Computed values

F-covered Mo(321) surface (atomic F adlayer) (cell cross-section 1.11 nm^2) was studied in rev-vdW-DF2, where its mean formation energy per adsorbate (17.1 per nm², against F2(g)) equals -3.82 eV and its mean formation energy per adsorbate (18.0 per nm², against F2(g)) equals -3.75 eV.
Within rev-vdW-DF2, SiH(ads) on Ru(0001) (cell cross-section 1.02 nm^2) is found to have a mean formation energy per adsorbate (1.0 per nm², against SiH4(g) and H2(g)) of -1.64 eV, a mean formation energy per adsorbate (5.9 per nm², against SiH4(g) and H2(g)) of -1.80 eV, a mean formation energy per adsorbate (7.9 per nm², against SiH4(g) and H2(g)) of -1.77 eV, a mean formation energy per adsorbate (9.8 per nm², against SiH4(g) and H2(g)) of -1.74 eV, a mean formation energy per adsorbate (11.8 per nm², against SiH4(g) and H2(g)) of -1.63 eV and a mean formation energy per adsorbate (13.8 per nm², against SiH4(g) and H2(g)) of -1.35 eV.
a layer of CH3O adsorbed on the silicon-terminated (10-11) face of hexagonal-phase MoSi2 (cell cross-section 1.07 nm^2) was studied in RPBE//rev-vdW-DF2 (remark: not checked against measurements; the surface itself rearranges; may be far too high, as forms that rebuild the surface were set aside), where its mean formation energy per adsorbate (11.2 per nm², against CH4(g), H2O(g) and H2(g)) equals 1.31 eV, its mean formation energy per adsorbate (12.2 per nm², against CH4(g), H2O(g) and H2(g)) equals 1.47 eV and its mean formation energy per adsorbate (14.1 per nm², against CH4(g), H2O(g) and H2(g)) equals 1.77 eV.